HSE06-D3//r²SCAN+rVV10 gives O3 adsorbed on fluorinated α-Al2O3(0001) with 5.1 terminal F and 5.1 bridging F per nm² (molecularly adsorbed at 0.73 per nm²) (remark: not checked against measurements) an electronic adsorption energy ΔE_ads, exothermic negative of -0.45 eV.

RPBE-D3//r²SCAN+rVV10 predicts that AsH3 on F-functionalized α-cristobalite SiO2(101) (4.9 F per nm²) (molecularly adsorbed at 0.61 per nm²) (remark: not checked against measurements) has an electronic adsorption energy ΔE_ads, exothermic negative of -0.22 eV.

HSE06-D3//r²SCAN+rVV10 gives ZrCp(NMe2)3 adsorbed on bare wurtzite ZnO(10-10) (coverage 0.54 per nm², intact) (remark: not checked against measurements; partly dissociated, with a bond stretched by over 18%) an electronic adsorption energy ΔE_ads, exothermic negative of -3.18 eV.

optB88-vdW//rev-vdW-DF2 predicts that AlCl3 on Al-terminated Al3Ta(110) with 3.6 preadsorbed N(CH3)2 per nm² (cell cross-section 1.4 nm^2) (remark: the same calculation in rev-vdW-DF2 missed its lab check on clean surfaces) has an adsorbate binding energy (negative = attractive) of -1.82 eV and a change in adsorption energy relative to the clean surface (positive = weaker binding) of 0.48 eV.

HSE06-D3//r²SCAN+rVV10 predicts that HCOOH adsorbed on hydroxylated β-Ga2O3(010), with 5.8 terminal OH and 5.8 bridging OH per nm² (coverage 0.73 per nm², intact) (remark: not checked against measurements; partly dissociated, with a bond stretched by over 18%; at best metastable, as a reacted form is lower in r2SCAN+rVV10) has an electronic adsorption energy ΔE_ads, exothermic negative of -1.15 eV.

RPBE//rev-vdW-DF2 gives Al(CH3)3 adsorbed on a (0001) ruthenium surface already carrying 2.5 acetylacetonate groups per square nanometer (1.59 nm² cell, acac: acetylacetonate) (remark: the same calculation in rev-vdW-DF2 missed its lab check on clean surfaces; an adsorbed state may be short-lived) an adsorbate binding energy (negative = attractive) of -0.23 eV.

r²SCAN+rVV10//rev-vdW-DF2 gives CH3 adsorbed on Al-terminated Al3Ti(110) precovered with 5.7 Al(CH3) per nm² (1.4 nm² cell) (remark: the same calculation in rev-vdW-DF2 missed its lab check on clean surfaces; the layer rearranges into a lower form than its reference; the search may have missed a lower arrangement of the layer) an adsorbate binding energy (negative = attractive) of -1.90 eV and a change in adsorption energy relative to the clean surface (positive = weaker binding) of -0.14 eV.

rev-vdW-DF2//r²SCAN+rVV10 gives Ru(EtCp)2 adsorbed on GaN(0001), with NH2 on three in four of the top Ga atoms and NH3 on the rest (coverage 0.95 per nm², intact) (remark: not checked against measurements; the slab has an unscreened polarization field) an electronic adsorption energy ΔE_ads, exothermic negative of -0.69 eV.

rev-vdW-DF2//r²SCAN+rVV10 predicts that dimethylaminosilane on a bare NiO(100) slab (molecularly adsorbed at 0.73 per nm²) (remark: not checked against measurements; no Hubbard U) has an electronic adsorption energy ΔE_ads, exothermic negative of -1.76 eV.

rev-vdW-DF2 predicts that chd adsorbed on Ir(111) precovered with 2.5 Me-amd per nm² (1.61 nm² cell, Me-amd: N,N'-dimethylacetamidinate, chd: 1,3-cyclohexadiene) (remark: this method missed its lab check on clean surfaces) has an adsorbate binding energy (negative = attractive) of -1.63 eV.

rev-vdW-DF2 predicts that atomic Cl adsorbed on Si-terminated MnP-type RhSi(011) (axes b < a < c) precovered with 7.6 Cl per nm² (1.58 nm² cell) (remark: this method missed its lab check on clean surfaces) has an adsorbate binding energy (negative = attractive) of -2.62 eV and a change in adsorption energy relative to the clean surface (positive = weaker binding) of 1.01 eV.

r²SCAN+rVV10 gives CO on TiN(111) capped by 1 ML F in the N lattice sites of the next layer (molecularly adsorbed at 1.08 per nm²) (remark: not checked against measurements; an idealized termination; a bond of the surface opens) an electronic adsorption energy ΔE_ads, exothermic negative of -0.20 eV.